Crystal & Case & Theory & Remark & Common logarithm of the vacancy jump frequency in s⁻¹ over the lowest barrier, charge state +2, at 100 °C & Common logarithm of the vacancy jump frequency in s⁻¹ over the lowest barrier, charge state +2, at 250 °C & Common logarithm of the vacancy jump frequency in s⁻¹ over the lowest barrier, charge state +2, at 400 °C \\
\hline
O-site vacancy in a low-density amorphous InGaZnO₄ model (5.53 g/cm³) & averaged over sites & HSE06 (relaxed in HSE06) + transition-state theory with r²SCAN prefactors & a learned potential made the glass; not checked against measurements & 3.7 & 6.3 & 7.8 \\